We ran DFT-PBEsol on TaMo$_3$N$_4$ (tantalum molybdenum nitride) (No. 187) and found that its intrinsic resistivity at 300 K is 32.8 μΩ·cm. Measurements on Mg (HCP, P63/mmc) at ambient pressure find a resistivity of 4.5 μΩ cm (298 K). When hexagonal close-packed Mg (at p = 8 GPa) is calculated with DFT-r2SCAN, the intrinsic resistivity at 300 K is 3.3 μΩ·cm.